1. ordered Ag3In0.5Al0.5 (R-3, No. 148), (11-20) face, 11.5 Å slab: PBEsol vacuum work function 4.22 eV
2. Pt2Ag5, slab cut parallel to the (100) plane, approximately 9 Å thick, {310} in cubic notation, with lithium replacing the outermost silver: r²SCAN (remark: doubtful) average DOS within approximately ±0.2 eV of the Fermi level 0.288 states/eV per atom
3. Li2H4O2BrI (Pmm2), neutral H vacancy (site 1 of 2), 40-atom cell: LDA M_tot per cell 1 Bohr magnetons, largest on-site spin moment 0.266 Bohr magnetons
4. Zr4N4AtI3 (Fmm2, No. 42): rev-vdW-DF2 volume 24.6 Å³ per atom
5. LiMgPtSb (F-43m, No. 216), neutral antisite Mg on the Li sublattice, vs. pure elements, 32 atoms/cell: PBEsol energy of formation 1.65 eV
6. Zr2Ta3Si4 (P21/c, No. 14): OFR2 (remark: doubtful: it includes the strain energy of another functional's geometry) enthalpy of formation -0.81 eV per atom
7. Ba2Ir3O9 (I23, No. 197): mTASK average DOS within approximately ±0.4 eV of the Fermi level 0.481 states/eV per atom
8. Sr4Zn3Si (Pmm2, No. 25), neutral H interstitial, 32-atom simulation cell: BEEF-vdW average DOS within approximately ±0.4 eV of the Fermi level 0.712 states/eV per atom
9. MgLa2Cu2 (P4/mbm, No. 127), neutral antisite Cu on the Mg sublattice, 30-atom simulation cell: PBEsol average DOS within approximately ±0.4 eV of the Fermi level 0.903 states/eV per atom
10. ordered InAs0.5Sb0.5 (I-42d, No. 122), (110) face, 8.9 Å slab: r²SCAN CBM depth below vacuum 3.87 eV
11. V3W3N4 (P4mm), neutral N vacancy (site 1 of 4), 40-atom cell: PBEsol average DOS within approximately ±0.4 eV of the Fermi level 0.507 states/eV per atom
12. Nb2Ti3C5 (C2/m, No. 12): SevenNet-l3i5 (machine-learned potential) K_0 270 GPa
13. Cu3AgSb4S8 (Pm, No. 6): LDA orientationally averaged effective hole mass (harmonic average) 2.130 m0
14. silver metaborate (AgBO2) (C2/m, No. 12), Si-for-B substitution, 1/8 substitution: PBEsol+D3(BJ) (remark: doubtful: it includes the strain energy of another functional's geometry) substitution energy 1.65 eV
15. LuLaO2 (R-3m, No. 166): HSEsol average DOS within approximately ±0.4 eV of the Fermi level 0.161 states/eV per atom
16. InAl2P2As (I-4m2), (100) surface, 6.0 Å film: r²SCAN CBM depth below vacuum 4.84 eV